compound; space group; method; highest zone-centre line's slope with pressure [cm⁻¹ per GPa]; highest zone-centre line's Grüneisen parameter; highest Raman-active line's slope with pressure [cm⁻¹ per GPa]; least Grüneisen parameter of a zone-centre line above 50 cm⁻¹; bulk modulus under hydrostatic pressure [GPa]; highest vibration at Γ, without the longitudinal shift [cm⁻¹]
GaTa₃C₂; P6₃/mmc, hexagonal; r2SCAN; 3.62; 1.26; 3.63; 1.11; 243; 695